Computed values

Q: What does PET-OMAD-S (machine-learned potential) give for AlN (Fm-3m) (+0.8% uniaxial strain along [111])?
A: The strain energy E_s is 1.032 meV/atom and the uniaxial stress (+ tensile, − compressive) is 5.022 GPa.

Q: What does HSE06+D3(BJ) give for seleninyl difluoride (Pca21, No. 29) (under an applied pressure of 2 GPa)?
A: The computed direct band gap is 5.293 eV.

Q: What does PBEsol give for Ga5As3Se3 (Pmm2, No. 25) (lattice fixed to that of Ga5P3Se3)?
A: The computed direct band gap is 0.603 eV.
Experimentally, unstrained Ga2.5As1.5Se1.5 (alloy, sphalerite, F-43m) has a band gap of 1.6 eV (conductivity and Hall vs temperature).

Task: estimate the r2SCAN result for TiZr2N (Immm, No. 71).
Answer: lowest q = 0 optical phonon frequency ν_opt (minus sign if imaginary) 169.4 cm⁻¹

Q: What does HSE06 give for Sc2BaSnO6 (R3, No. 146) (lattice fixed to that of Sc2PbSnO6)?
A: The computed E_gap is 4.73 eV.

Task: estimate the r2SCAN result for CuNiO2 (C2/m, No. 12) (ε_biax = -0.5% in the (001) plane) (remark: doubtful).
Answer: V/N 9.5 Å³/atom

Q: What does GFN1-xTB (tight binding) give for aluminium arsenide (P42/mnm, No. 136) (uniaxial strain ε = -3.6% along [110])?
A: The strain energy E_s is 4.602 meV/atom and the uniaxial stress (+ tensile, − compressive) is -1.661 GPa.

Task: estimate the HSE12 result for Sr3GeO5 (P-43m, No. 215).
Answer: V/N 16.5 Å³/atom